model SiOCH: methylated a-SiO2, 2.8 Si-CH3 nm⁻², 1.4 OH nm⁻², reaction Mo(PhEt)2 → Mo(PhEt)* + PhEt (Mo(PhEt)2 = bis(ethylbenzene)molybdenum), A = 1.45 nm², P = 10 Pa / transition-state theory on ωB97M-V//r²SCAN+rVV10 (remark: r2SCAN+rVV10 missed its lab check on sticking probabilities; a higher saddle may lie on the way; a lower path may exist; an approximate top, which may be no true saddle; one patch of a glass that a learned potential made; the saddle covers only part of the step; the saddle may be that of another motion; the slab may have a lower form; with estimated vibrations) / log10 of the net rate per site in s⁻¹ at 150 °C, ignoring competing reactions: -24.4 / log10 of the net rate per site in s⁻¹ at 250 °C, ignoring competing reactions: -19.5 / log10 of the net rate per site in s⁻¹ at 350 °C, ignoring competing reactions: -16.1 / log10 of the net rate per site in s⁻¹ at 450 °C, ignoring competing reactions: -13.7